Computed values

Pb2SnSiP4 in I-4
functional: HSE06
mean atomic volume: 25 Å3/atom

triclinic C$_{50}$H$_{48}$N$_6$S$_2$ in P$\bar{1}$, no. 2
functional: rVV10
mean atomic volume: 10 Å3/atom

triclinic BaAg$_2$SnSe$_3$Te in P1, no. 1, -2% biaxial strain parallel to (001)
functional: HSE06
mean atomic volume: 30 Å3/atom

monoclinic C$_{10}$H$_8$As$_3$O$_6$Nb in C2, no. 5
functional: rVV10
mean atomic volume: 14 Å3/atom